Computed values

Calculations on magnesium aluminium oxide in Fd3̄m, no. 227 (spinel, uniaxial-stress tension along [111]) with GGA-PBEsol (remark: the same calculation in r2SCAN missed its lab check) yield a theoretical tensile strength, taken at the first true-stress peak of 43.2 GPa.

With r2SCAN molecular dynamics, we obtain for one impact of a neutral 25 eV Xe atom on F-Si(100)(2×1) with one Si-F bond on each dimer atom (normal incidence, impact parameter 1.31 Å to Si (2.5 Å below the top) and 0.63 Å to another Si (3.9 Å below the top), slab at 0 K, depths below the host's highest atom, negative above it) (remark: one trajectory, not a mean) an instantaneous slab kinetic energy (t = 675.1 fs) of 3.53 eV.

With PBEsol ΔSCF on r2SCAN+rVV10 geometries, we obtain for an O atom (in CHCoO2; bonded to C and Co; one of 2 alike) of the adsorbed product of the step O-Co(C5H5)* + HCOOH → O-Co(O2CH)* + CpH (earlier: CoCp2 binds at O-H and loses Cp as CpH) on α-cristobalite SiO₂(101) slab with single (Q3) silanols at a coverage of 4.9 nm⁻² (0.61 nm⁻² coverage) (remark: not checked against measurements; the product may have lower forms) an O 1s BE shift (reference: O attached to C in HCOOH vapor) of -0.83 eV.

With r2SCAN on r2SCAN+rVV10 geometries, we obtain for a slab model of the tetragonal Hf₀.₅Zr₀.₅O₂ (101) surface (P42/nmc, free-standing, 6 cation layers) (Miller indices w.r.t. a = 3.6, b = 3.6, c = 5.2 Å, alternating Hf/Zr planes, clean, 1 V_O and 2 Dy_Hf per 45 Å², dopants in the outermost cation plane) (remark: the same calculation in r2SCAN+rVV10 missed its lab check; the doped film is only metastable; the doped film is only metastable with the dopants in the middle; includes a rearrangement of a face with the dopants in the middle) a segregation energy of Dy from the film's middle, negative if favorable of -0.609 eV per Dy.

Calculations on a Cl atom (bonded to Si of the surface) of reacted BCl3 (split into BCl2 (on Ge) and Cl (on Si)) on bare Si0.5Ge0.5(100), with buckled dimers (p(2×2)) (coverage 0.82 per nm²) with r2SCAN+rVV10 (remark: one random arrangement of the alloy; other products may be lower) yield a Cl–Si bond length to the surface of 2.08 Å and a height h above the top non-H atom of the adsorbate-free slab of 1.5 Å.

With ωB97M-V/SMD//B3LYP-D4, we obtain for the first intermediate in the aqueous cleavage of the Si-Si bond of Si(OH)3-Si(SiH3)3 (a cluster model of silicon) by OH⁻ (3 further explicit waters, etchant at 1 mol/L, associative path; at this point: adduct) a Wiberg bond index of the Si–Si bond to the leaving group of 0.78, an intrinsic atomic orbital (IAO) charge on the Si center of 1.60 e and an IAO partial charge of the leaving silicon atom of -0.30 e.

Calculations on BP:Sn (F-43m, [Sn] = 1.3×10²¹ cm⁻³, 3.12% of the B sublattice) (neutral dopants on a regular lattice, r2SCAN cell of the dopant-free crystal, SOC off) with r2SCAN meta-GGA (remark: not checked against measurements) yield an EF − EC (rigid-band approximation, undoped host at the same electron concentration) of 0.304 eV and a density of states at EF with the host bands unperturbed and EF shifted to give the same electron concentration of 6.9e+21 per eV per cm³.

With r2SCAN+rVV10, we obtain for a shorted capacitor of polar (Pca21) ZrO2 (001) between Ti-ended TiN(111) electrodes (8 cation planes thick, rock-salt TiN strained to fit the film, abrupt single-domain model, polarization counted from cubic fluorite, with 1 O added for each outermost cation at its top interface, polarized away from the top interface, at the interface that the polarization points toward) (remark: not checked against measurements; the film reconstructed here) an interface distance d from the film's terminal cations to the electrode's first atomic layer of 2.66 Å, a corrugation of the electrode plane nearest the film of 0.17 Å, an areal charge density σ of the nearer electrode half from Bader analysis of 6.00 e/nm², an average net charge on the film's outermost oxygen atoms from Bader analysis of -1.42 e and a maximum vertical offset Δz of the film's O from its outermost cations (positive toward the electrode) of 1.52 Å.